Compound  System  Functional  Remark  log10(k_f/s⁻¹) at 200 °C  log10(k_f/s⁻¹) at 300 °C  log10(k_f/s⁻¹) at 400 °C  log10 of the reverse reaction rate per site in s⁻¹ at unit coverages and 300 °C
dissociation of RhO(chd)* into RhO* and chd* on Rh(100)  chd: 1,3-cyclohexadiene  harmonic transition-state theory on optB88-vdW//rev-vdW-DF2  the same calculation in rev-vdW-DF2 missed its lab check on barriers  7.7  8.5  9.1  8.3